First-principles data

When the Cu-Pt-Zn compound Cu3PtZn (C2/c) is calculated with DFT (PBEsol), the near-Fermi-level density of states (DOS, window half-width ≈ 0.4 eV) is 0.330 states/eV per atom.

When a neutral O-site vacancy (next to 1 Nb) in vanadium niobium molybdenum oxide (VNbMo2O10) (P4mm) (28-atom cell) is calculated with DFT (PBEsol), the near-Fermi-level density of states (DOS, window half-width ≈ 0.4 eV) is 0.377 states/eV per atom, the spin polarization near the Fermi level is -4.28 %, the total spin magnetic moment of the cell is 0.666 μ_B and the largest on-site spin moment is 0.351 μ_B.

We ran r2SCAN meta-GGA on a neutral S-site vacancy (site 5 of 5) in ordered WSnS3.5Se0.5 (Cm) (36-atom cell) and found that its near-Fermi-level density of states (DOS, window half-width ≈ 0.4 eV) is 0.257 states/eV per atom.

We ran r2SCAN meta-GGA on Sn at the In position in Ca-Pt-In compound Ca3Pt8In (R3m) (1 in 4) and found that its near-Fermi-level density of states (DOS, window half-width ≈ 0.4 eV) is 0.461 states/eV per atom.

We ran optPBE-vdW on a neutral H interstitial in Mg-Cr-Pd compound MgCrPd6 (P4/mmm) (32-atom cell) and found that its near-Fermi-level density of states (DOS, window half-width ≈ 0.4 eV) is 0.948 states/eV per atom, its total spin magnetic moment of the cell is 0.001 μ_B and its largest on-site spin moment is 2.988 μ_B.

When Bi at the Ti position (3-fold site) in ordered TiMoS3.5Te0.5 (P3m1) (1 in 8) is calculated with rVV10, the near-Fermi-level density of states (DOS, window half-width ≈ 0.4 eV) is 0.373 states/eV per atom, the spin polarization near the Fermi level is 6.05 % and the largest on-site spin moment is 0.278 μ_B.

When a neutral C interstitial in Ir-Cu compound IrCu7 (Fm-3m) (32-atom cell) is calculated with DFT-LDA, the near-Fermi-level density of states (DOS, window half-width ≈ 0.4 eV) is 0.355 states/eV per atom.

We ran rMS-RPBEl on Nb4Mo5 (I4/mmm) and found that its near-Fermi-level density of states (DOS, window half-width ≈ 0.4 eV) is 0.640 states/eV per atom.